Computed values

r2SCAN gives the point defect V_Al^{×} in MnAl2O4 spinel (Fd-3m) (28-atom host supercell) a mean outward relaxation of the nearest neighbours around the defect of 0.247 Å and a largest displacement of a host atom of 0.355 Å. PBEsol predicts that the point defect V_Cd^{×} in ordered Cd0.25Hg0.75Se (P-42m) (biaxially strained by -0.5% in the (001) plane, cell of 32 atoms) has a mean outward relaxation of the nearest neighbours around the defect of -0.273 Å and a largest displacement of a host atom of 0.273 Å. PBE+D3(BJ) gives the point defect V_Ga^{×} (site 1 of 3) in InGa3Se3S (P3m1) (32-atom host supercell) a mean outward relaxation of the nearest neighbours around the defect of -0.588 Å and a largest displacement of a host atom of 1.111 Å. PBE predicts that the point defect V_S^{×} (site 4 of 5) in Zn6S5Se (P1) (24-atom host supercell) has a mean outward relaxation of the nearest neighbours around the defect of -0.161 Å and a largest displacement of a host atom of 0.752 Å. PBE+D3(BJ) gives the point defect V_Al^{×} (site 1 of 4) in Al4TeSeS2 (P3m1) (32-atom host supercell) a mean outward relaxation of the nearest neighbours around the defect of -0.414 Å and a largest displacement of a host atom of 0.903 Å. r2SCAN+rVV10 gives the point defect V_Te^{×} (site 1 of 4) in ZrMoTe4 (P21/m) (24-atom host supercell) a mean outward relaxation of the nearest neighbours around the defect of 0.083 Å and a largest displacement of a host atom of 0.263 Å. PBEsol predicts that the point defect V_In^{×} in α′-Ag3In (Pm-3m) (32-atom host supercell) has a mean outward relaxation of the nearest neighbours around the defect of -0.053 Å and a largest displacement of a host atom of 0.053 Å. PBEsol gives the point defect V_Sb^{×} in AuCdSb (F-43m) (24-atom host supercell) a mean outward relaxation of the nearest neighbours around the defect of 0.077 Å and a largest displacement of a host atom of 0.168 Å. PBEsol gives the point defect V_Zn^{×} (site 2 of 2) in Zn2SnGeO6 (R3) (40-atom host supercell) a mean outward relaxation of the nearest neighbours around the defect of 0.113 Å and a largest displacement of a host atom of 0.192 Å. PBEsol predicts that the point defect V_O^{×} in BCT-ZnO (biaxially strained by +3% in the (001) plane, cell of 32 atoms) has a mean outward relaxation of the nearest neighbours around the defect of -0.148 Å and a largest displacement of a host atom of 0.233 Å. PBE+D3(BJ) gives the point defect V_Mo^{×} (site 1 of 3) in WMo3S6Se2 (P3m1) (36-atom host supercell) a mean outward relaxation of the nearest neighbours around the defect of 0.053 Å and a largest displacement of a host atom of 0.079 Å. PBEsol predicts that the point defect Ge_Si^{×} (site 2 of 2) in ordered Ge0.25Si0.75O2 (Immm) (48-atom host supercell) has a mean outward relaxation of the nearest neighbours around the defect of 0.071 Å and a largest displacement of a host atom of 0.080 Å.